At the PBEsol on HSE06 geometries level, Si on Al's site next to a vacancy of Al in wurtzite AlN (P63mc) (charge -1, spin 1/2, about C1 symmetry, nucleus: N with 4 Al at 1.88 to 1.90 Å, 2.9 Å from the atom with the most spin) shows a ¹⁴N isotropic hyperfine coupling constant of 2.66 MHz, a ¹⁴N dipolar HFCC A_dip (A∥ = A_iso + 2A_dip) of 1.79 MHz, an e²Qq/h (¹⁴N) of -0.08 MHz and an atomic spin population (Voronoi partitioning) of 0.033 electrons.
According to r²SCAN on HSE06 geometries, a N_B-Al_B pair in h-BN (#194) (at the measured lattice, charge +1, spin 1/2, about C1 symmetry, nucleus: N with 1 N at 1.38 Å and 2 B at 1.46 to 1.48 Å, 1.38 Å from the atom with the most spin) (remark: in a test radical the isotropic part was over 25% off the all-electron value) has a ¹⁴N isotropic hyperfine coupling constant of 4.65 MHz and a ¹⁴N dipolar HFCC A_dip (A∥ = A_iso + 2A_dip) of 6.06 MHz.